Pd9GaSn2 (I4mm), neutral Pd vacancy (site 4 of 6), 24-atom cell by r²SCAN → DOS near EF (about ±0.4 eV) 0.374 states/eV per atom
W2Al (P-3m1) by r2SCAN+SOC → V/N 15.5 Å3/atom
RbIn4 (I4/mmm), neutral In vacancy (4-fold site), 25-atom cell, In-rich by r2SCAN+SOC (remark: doubtful: it includes the strain energy of another functional's geometry) → formation energy 1.03 eV
SrTl, (110)-cut slab, about 8 Å thick, with Li for the outermost Sr by HSE → calculated VBM–CBM gap 0.00 eV
SrRh6As4 (P-6m2), Ge substituting for As (9-fold site), 1 in 12 by r2SCAN+SOC → ΔE_sub -0.31 eV
ordered SnS0.2Se0.8 (1 0 0) (C2/m), 6.0 Å film by r²SCAN → surface energy 0.26 J m⁻²
Ag3VSe4 (P-43m), neutral silver self-interstitial, 32-atom cell by HSE → calculated energy separation between the highest filled and lowest empty states 0.246 eV, total spin moment per cell 1 Bohr magnetons, highest spin magnetic moment among all atomic sites 0.635 Bohr magnetons
HfPd3Al2 (P-3m1) by GGA-PBEsol (remark: without LO-TO splitting) → highest optical phonon frequency at Γ 307 1/cm
Y4CNS2 (P2/m) by r²SCAN → V/N 18.3 Å3/atom
RuNi8 (I4/mmm), (100) surface, 11.2 Å film by r²SCAN → magnetic moment per atom 0.88 μ_B/atom
Ti2Al (P63/mmc), neutral Ti vacancy (11-fold site), 36-atom cell, Al-rich by r²SCAN → formation energy 1.52 eV
In2Al2NAs3 (Amm2), neutral aluminum on the arsenic site (site 1 of 2), 32-atom cell, from the pure elements by LDA (remark: doubtful: it includes the strain energy of another functional's geometry) → formation energy 1.69 eV
MnPt3Cu (0 0 1) (Cmcm), 7.7 Å film by r2SCAN+rVV10 (remark: not the ground state) → vacuum work function 5.03 eV
titanium orthosilicate (P-421m), neutral titanium on the silicon site, 48-atom cell by r2SCAN+rVV10 → calculated maximum bandgap in the neighbourhood of the Fermi energy 1.974 eV, calculated energy separation between the highest filled and lowest empty states 1.974 eV
Y2Ir3Zn (R-3m), neutral iridium on the zinc site, 24-atom cell, from the pure elements by GGA-PBEsol → formation energy -0.47 eV
TiPdZn2 (F-43m) by GGA-PBEsol → DOS near EF (about ±0.4 eV) 0.479 states/eV per atom